Calculated properties

With revPBE, we obtain for Cd2AlNbS6 [R3] (remark: doubtful: it includes the strain energy of another functional's geometry) a formation energy per atom of -0.69 eV atom⁻¹.